DFT results

ordered Mg0.25Cd0.5Hg0.25Te (P3m1), P3m1-type order, 40% pairs of dissimilar atoms / BEEF-vdW / cell volume per atom: 37 Å³/atom
Pt5AgSe (P4/mmm) / SevenNet-0 (machine-learned potential) (remark: without LO-TO splitting) / highest phonon wavenumber at q = 0 (without LO–TO splitting): 161 cm-1
MgAg2SiTe4 (I-42m), -0.5% [110] uniaxial strain / M08-SO / calculated lowest direct band-gap energy E_dir: 2.999 eV
BiSbOS2 (P4/nmm) / r2SCAN+D3(BJ) / cell volume per atom: 21 Å³/atom